Zn2(TeO3)Br2 (Pccn) by r2SCAN+rVV10 → Br 4p orbital occupancy per atom 5.6, DOS-weighted average of E − E_VBM over occupied Br 4p states -1.32 eV, O 2p orbital occupancy per atom 5.1, DOS-weighted average of E − E_VBM over occupied O 2p states -3.16 eV
La2Pd3PtGa2 (P3m1) by r2SCAN → Pt 5d orbital occupancy per atom 8.9, band center ε_5d − E_F of occupied Pt states -3.57 eV, Ga 4s orbital occupancy per atom 1.2, band center ε_4s − E_F of occupied Ga states -6.90 eV, Ga 4p orbital occupancy per atom 2.1, band center ε_4p − E_F of occupied Ga states -3.01 eV
C5H13N3O4S (P-1) by r2SCAN+rVV10 → C 2p orbital occupancy per atom 2.5, DOS-weighted average of E − E_VBM over occupied C 2p states -5.81 eV, H 1s orbital occupancy per atom 0.5, DOS-weighted average of E − E_VBM over occupied H 1s states -7.08 eV, O 2p orbital occupancy per atom 5.0, DOS-weighted average of E − E_VBM over occupied O 2p states -4.50 eV
BaGaAl (C2) by r2SCAN → Ba 5p orbital occupancy per atom 5.9, band center ε_5p − E_F of occupied Ba states -14.09 eV, Ga 4s orbital occupancy per atom 1.2, band center ε_4s − E_F of occupied Ga states -6.15 eV, Ga 4p orbital occupancy per atom 2.6, band center ε_4p − E_F of occupied Ga states -2.40 eV
SrYGa (Cmcm) by r2SCAN → Y 4d orbital occupancy per atom 2.0, band center ε_4d − E_F of occupied Y states -1.45 eV, Ga 4s orbital occupancy per atom 1.2, band center ε_4s − E_F of occupied Ga states -6.12 eV, Ga 4p orbital occupancy per atom 2.5, band center ε_4p − E_F of occupied Ga states -1.88 eV
Zr5Pb3Sn (P6_3/mcm) by r2SCAN → Sn 5s orbital occupancy per atom 1.3, band center ε_5s − E_F of occupied Sn states -8.00 eV, Sn 5p orbital occupancy per atom 2.8, band center ε_5p − E_F of occupied Sn states -3.01 eV
NaLiNpSe3 (P2_1/m) by r2SCAN+rVV10 → Np 6d orbital occupancy per atom 2.3, Np 5f orbital occupancy per atom 3.9, DOS-weighted average of E − E_VBM over occupied Np 5f states -0.81 eV, Se 4p orbital occupancy per atom 4.7, DOS-weighted average of E − E_VBM over occupied Se 4p states -1.70 eV
NiSc2TiO6 (R3) by r2SCAN+U → Ni 3d orbital occupancy per atom 8.2, DOS-weighted average of E − E_VBM over occupied Ni 3d states -2.35 eV, Sc 3d orbital occupancy per atom 1.2, DOS-weighted average of E − E_VBM over occupied Sc 3d states -2.79 eV, Ti 3d orbital occupancy per atom 1.9, DOS-weighted average of E − E_VBM over occupied Ti 3d states -3.12 eV
Sc8CO3N3 (R-3m) by r2SCAN → Sc 3d orbital occupancy per atom 1.6, band center ε_3d − E_F of occupied Sc states -3.47 eV, C 2p orbital occupancy per atom 3.4, band center ε_2p − E_F of occupied C states -2.90 eV, O 2p orbital occupancy per atom 5.0, band center ε_2p − E_F of occupied O states -6.35 eV
AgCuOTe (P4/nmm) by r2SCAN → Te 5s orbital occupancy per atom 1.9, band center ε_5s − E_F of occupied Te states -11.19 eV, Te 5p orbital occupancy per atom 4.5, band center ε_5p − E_F of occupied Te states -2.59 eV
Mn6(PO4)4·H2O (Cc) by r2SCAN+U → O 2p orbital occupancy per atom 5.1, DOS-weighted average of E − E_VBM over occupied O 2p states -4.20 eV
RhPdBi6 (C2/m) by r2SCAN+rVV10 → Bi 6p orbital occupancy per atom 3.1, band center ε_6p − E_F of occupied Bi states -2.93 eV
NiPt (P4/nmm) by r2SCAN → Ni 3d orbital occupancy per atom 8.8, band center ε_3d − E_F of occupied Ni states -2.04 eV, Pt 5d orbital occupancy per atom 9.0, band center ε_5d − E_F of occupied Pt states -3.44 eV
CsRb2Mn3Cl9 (R-3m) by r2SCAN+U+rVV10 → Cl 3p orbital occupancy per atom 5.7, DOS-weighted average of E − E_VBM over occupied Cl 3p states -2.28 eV
Cs3NaW2O8 (P-3m1) by r2SCAN → Cs 5p orbital occupancy per atom 5.9, DOS-weighted average of E − E_VBM over occupied Cs 5p states -5.77 eV, W 5d orbital occupancy per atom 3.2, DOS-weighted average of E − E_VBM over occupied W 5d states -2.83 eV, O 2p orbital occupancy per atom 4.9, DOS-weighted average of E − E_VBM over occupied O 2p states -1.34 eV
Y5HfN6 (C2/m) by r2SCAN → Y 4d orbital occupancy per atom 1.5, band center ε_4d − E_F of occupied Y states -3.68 eV, Hf 5d orbital occupancy per atom 2.0, band center ε_5d − E_F of occupied Hf states -4.05 eV, N 2p orbital occupancy per atom 4.2, band center ε_2p − E_F of occupied N states -3.66 eV
ZrTiTaNb (F-43m) by r2SCAN → Nb 4d orbital occupancy per atom 4.4, band center ε_4d − E_F of occupied Nb states -1.54 eV
Pd2PbBi (Cm) by r2SCAN → Pd 4d orbital occupancy per atom 9.4, band center ε_4d − E_F of occupied Pd states -2.90 eV, Pb 6s orbital occupancy per atom 1.7, band center ε_6s − E_F of occupied Pb states -8.34 eV, Pb 6p orbital occupancy per atom 2.3, band center ε_6p − E_F of occupied Pb states -3.13 eV
C16H18N4S2 (P2_1/c) by r2SCAN+rVV10 → C 2p orbital occupancy per atom 2.8, DOS-weighted average of E − E_VBM over occupied C 2p states -5.36 eV, H 1s orbital occupancy per atom 0.7, DOS-weighted average of E − E_VBM over occupied H 1s states -6.03 eV, N 2p orbital occupancy per atom 3.6, DOS-weighted average of E − E_VBM over occupied N 2p states -4.99 eV
Rb2SrUSe4 (P2/m) by r2SCAN+rVV10 → Rb 4p orbital occupancy per atom 6.0, DOS-weighted average of E − E_VBM over occupied Rb 4p states -11.35 eV, U 6d orbital occupancy per atom 2.3, U 5f orbital occupancy per atom 2.9, DOS-weighted average of E − E_VBM over occupied U 5f states -0.88 eV, Se 4p orbital occupancy per atom 4.9
AgPbAsS3 (P21/c) by r2SCAN → Ag 4d orbital occupancy per atom 9.8, DOS-weighted average of E − E_VBM over occupied Ag 4d states -3.08 eV, Pb 6s orbital occupancy per atom 1.9, DOS-weighted average of E − E_VBM over occupied Pb 6s states -7.17 eV, Pb 6p orbital occupancy per atom 1.5, As 4s orbital occupancy per atom 1.7
PdGa6Ge2 (P-62m) by r2SCAN → Pd 4d orbital occupancy per atom 9.2, band center ε_4d − E_F of occupied Pd states -4.25 eV, Ga 4s orbital occupancy per atom 1.2, band center ε_4s − E_F of occupied Ga states -5.55 eV, Ga 4p orbital occupancy per atom 1.8, band center ε_4p − E_F of occupied Ga states -4.53 eV
Rb3NpPu3S8 (R-3m) by r2SCAN+rVV10 → Pu 5f orbital occupancy per atom 5.3, DOS-weighted average of E − E_VBM over occupied Pu 5f states -0.70 eV, S 3p orbital occupancy per atom 4.7, DOS-weighted average of E − E_VBM over occupied S 3p states -2.83 eV
hexagonal beta-copper(I) thiocyanate by r2SCAN → S 3p orbital occupancy per atom 4.4, DOS-weighted average of E − E_VBM over occupied S 3p states -5.26 eV